Computed values

At the DFT-LDA level, trigonal SnGe₅C₆ (P31m, trigonal) shows a longitudinal sound velocity vl (polycrystalline) of 7.879 km s⁻¹, an aggregate shear-wave velocity VS of 4.951 km s⁻¹ and a θD from the mean sound velocity of 708.5 K.
According to DFT (PBEsol), the tetragonal ordered W₀.₅Mo₀.₅Ge₀.₅Si₁.₅(110) surface (P4mm, tetragonal) (thickness t = 9.1 Å) has a density of states within about 0.2 eV of the Fermi energy of 0.491 states/eV per atom.
At the DFT (PBEsol) level, orthorhombic CsSrBr₃ (cesium strontium bromide) (Pnma, orthorhombic) shows a lattice parameter a of 8.398 angstrom, a b of 11.63 angstrom, a lattice parameter c of 8.068 angstrom, a theoretical density of 3.878 g/cm^3, an average nearest-neighbour interatomic distance of 3.114 angstrom and a shortest nearest-neighbor distance of 2.988 angstrom.
According to r2SCAN meta-GGA, the (010) surface of orthorhombic NiSi (nickel monosilicide) (Pmmn, orthorhombic) (thickness t = 6.5 Å) (remark: doubtful: it includes the strain energy of another functional's geometry) has a γ_surf of 1.79 J/m2.
According to PET-OMat-S (machine-learned potential), substitutional Zr on the Nb site (Zr_Nb) in tetragonal NbAs (niobium monoarsenide) (I4₁md, tetragonal) (1 out of 18) has a substitutional energy of -0.78 eV.
In the lab, Se (phase not stated) shows a density of 4.79 g/cm³ (given as specific gravity). According to r²SCAN+D3(BJ), monoclinic Se (elemental selenium) (C2, monoclinic) has a lattice parameter a of 7.488 angstrom, a b of 4.327 angstrom, a lattice parameter c of 5.021 angstrom, a theoretical density of 4.835 g/cm^3, an average nearest-neighbour interatomic distance of 2.383 angstrom and an average distance between Se and its 2 nearest neighbours of 2.383 angstrom.
At the WC level, the (001) surface of TiWAl (Fmm2) (14.0 Å film) shows a workfunction of 4.29 eV.
According to MS2, orthorhombic TaWGeSi₃ (Amm2, orthorhombic) has a calculated bandgap energy of 0.00 eV.